Computed values

PET-OMat-S (machine-learned potential) gives ordered W0.25Mo0.75 (P2/m) a V/N of 16 Å^3/atom. r²SCAN gives W3GeSi5 (Cm) (+1.5% uniaxial strain along [010]) a distance from W to its farthest first-shell neighbor of 2.680 Å and an average lateral strain of -0.192 %.